Calculations on O_i in a-In-Ga-O (In:Ga = 1:1) (where the defect of charge 0 is a peroxide species, first O coordinated to Ga at 1.90 Å and In at 2.18 and 2.53 Å, second to In at 2.13 and 2.43 Å) with HSE06 hybrid DFT (remark: a learned potential made the glass; not checked against measurements, and a related check on crystals missed; a single hole may be bound too weakly; one site in one model; a lower form of another sort isn't counted) yield a charge-state transition level (−2/−1) under the CBM of 1.56 eV and a charge-state transition level (−2/−1) referenced to the VBM of 0.99 eV.